Q: What does HSE06 hybrid DFT give for a neutral As vacancy (site 3 of 4) in Ga2AlPAs2 [P3m1] (48-atom cell, from the pure elements) (remark: doubtful: it includes the strain energy of another functional's geometry)?
A: The defect formation enthalpy ΔH_f is 4.30 eV.

Task: estimate the HSE06 hybrid DFT result for a sheet of CuBiSeTe.
Answer: conduction band minimum below the vacuum level 4.46 eV

Q: What does mTASK give for a sheet of CrPS3Te [C2/m] (2L) (remark: doubtful)?
A: The reciprocal of the direction-averaged inverse hole effective mass is 1.324 m0.

Q: What does GGA-PBEsol give for a (010) film of CdNiF4 (approximately 10 Å in thickness, {110}-oriented in the parent tetragonal frame, chlorine in place of the outermost fluorine)?
A: The ionization potential (IP) is 5.88 eV.

Q: What does HSE06 hybrid DFT give for MnCo5Ga4(110) surface [P4/mmm] (film thickness 6.0 Å)?
A: The density of states within about 0.2 eV of the Fermi energy is 0.215 states/eV per atom, the spin polarization ratio near the Fermi energy is 17.08 % and the maximum site-projected spin moment is 3.954 Bohr magnetons.

Task: estimate the HSE12 result for Sb at the Te position (SbTe) (site 3 of 5) in a sheet of In2Ga4Te5Se (on 1 of 15 sublattice sites) (remark: doubtful).
Answer: ionization potential (IP) 5.80 eV

Q: What does r2SCAN meta-GGA give for SiO2 [P1]?
A: The effective mass of electrons is 0.58 m0.
As measured, SiO2 (amorphous) has an electron mass of 0.5 m_e (film, tunnelling effective mass, thermally grown thin oxide, Fowler-Nordheim tunnelling).

Task: estimate the BEEF-vdW result for CeAl2Ge2 [P-3m1].
Answer: maximum site-projected spin moment 0.951 Bohr magnetons

Task: estimate the DFT-LDA result for Pb4SnSe4Te(010) surface [Cm] (film thickness 4.3 Å) (remark: doubtful: it includes the strain energy of another functional's geometry).
Answer: γ_surf 0.40 J/m²

Q: What does GGA-PBEsol give for MgIr2Zn6(11-20) surface [R-3m] (film thickness 7.3 Å) (remark: doubtful)?
A: The density of states within about 0.2 eV of the Fermi energy is 0.346 states/eV per atom.

Task: estimate the mBEEF result for Pt5Al(110) surface [P4/mmm] (film thickness 5.9 Å).
Answer: theoretical electronic band gap 0.00 eV

Q: What does vdW-DF3-opt1 give for perovskite SrHfS3(100) surface [Pnma] (film thickness 3.5 Å)?
A: The ionization potential (IP) is 5.28 eV.

Q: What does r2SCAN+SOC give for a neutral Au monovacancy (VAu) (next to 3 Au, 4 Rh and 7 Zn) in Rh2Au3Zn4 [P-3m1] (periodic cell with 36 atoms)?
A: The density of states within about 0.4 eV of the Fermi energy is 0.267 states/eV per atom.

Task: estimate the HSE12s result for CoPt(100) surface [P4/nmm] (film thickness 10.7 Å) (remark: doubtful: the cells may be in different spin or electronic states, so their differences needn't come from the stated change).
Answer: density of states within about 0.2 eV of the Fermi energy 0.295 states/eV per atom, spin polarization ratio near the Fermi energy -8.60 % and maximum site-projected spin moment 2.551 Bohr magnetons

Q: What does r2SCAN+D3(BJ)-ATM give for a neutral In monovacancy (VIn) in CaIn2Ga2 [I4/mmm] (25-atom cell, μ_i = μ_i(pure element))?
A: The defect formation enthalpy ΔH_f is 0.44 eV.

Q: What does GGA-PBEsol give for LaRhNiSi2(100) surface [I-4m2] (film thickness 4.1 Å)?
A: The γ_surf is 1.66 J/m².

Q: What does optB88-vdW give for TaNb2WS8 [P-6m2]?
A: The density of states within about 0.4 eV of the Fermi energy is 0.532 states/eV per atom.

Task: estimate the HISS result for a (100) film of AgNiO2 (roughly 10 angstroms thick, using the ordered phase's crystallographic axes, outermost oxygen atoms replaced by selenium) (remark: doubtful: the k-mesh, or the interpolation on it, may be too coarse).
Answer: magnetic moment per atom 0.29 μB per atom

Task: estimate the GGA-PBEsol result for CsSrSb [P4/nmm].
Answer: Voigt–Reuss–Hill shear modulus 7.44 GPa, E_VRH 19.36 GPa, elastic stiffness constant C11 30.76 GPa, elastic stiffness constant C12 5.03 GPa, elastic stiffness constant C13 11.80 GPa and elastic stiffness constant C33 26.66 GPa

Task: estimate the GGA-PBEsol result for Nb5In(110) surface [P4/mmm] (film thickness 9.6 Å).
Answer: workfunction 4.65 eV

Q: What does r2SCAN meta-GGA give for GaAl6As7 [R3]?
A: The theoretical largest eigenvalue gap in the neighborhood of the Fermi level is 1.811 eV and the theoretical HOMO-LUMO gap is 1.811 eV.

Task: estimate the r2SCAN meta-GGA result for a neutral Mo monovacancy (VMo) in Nb3Mo2 [I4/mmm] (periodic cell with 25 atoms).
Answer: density of states within about 0.4 eV of the Fermi energy 0.840 states/eV per atom

Q: What does HSE06+D3(BJ) give for Sb at the vanadium position (Sb_V) in 1T-VS2 [P-3m1] (on 1 of 9 sublattice sites) (remark: doubtful: it includes the strain energy of another functional's geometry)?
A: The substitution energy is 2.50 eV.

Task: estimate the r2SCAN meta-GGA result for SrAg2GaSn [Imm2].
Answer: density of states within about 0.4 eV of the Fermi energy 0.398 states/eV per atom